Calculated properties

Formula; System; Theory; Remark; Activation energy from the adsorbed state [eV]; TS energy relative to isolated reactants [eV]; Reverse energy barrier from the product state before desorption [eV]; Overall activation energy (maximum energy increase from any state to any later state, including desorption) [eV]
α-cristobalite SiO2(101) with 4.9 single silanols per nm²; "reaction Si-O-H* + Ti(OMe)4 → Si-O-Ti(OMe)3* + MeOH (next cycle's ligand exchange; following O-H* + SiCl4 → O-SiCl3* + HCl and then O-SiCl3* + H2O → O-SiCl2(OH)* + HCl and then O-SiCl2(OH)* + H2O → O-SiCl(OH)2* + HCl and then O-SiCl(OH)2* + H2O → O-Si(OH)3* + HCl; the grafted Si is bonded to one O of the surface), 1.63 nm² cell"; rev-vdW-DF2//r2SCAN+rVV10; r2SCAN+rVV10 missed its lab check on barriers; 0.30; -0.82; 0.37; 0.68